First-principles data

PBE0 run on LiCaCoH₆ [F4̄3m], biaxially strained by +1% in the (110) plane finished: theoretical smallest direct gap = 5.252 eV
M06 run on Al₂CO [R3̄m], biaxially strained by +3% in the (112̄0) plane finished: theoretical smallest direct gap = 2.264 eV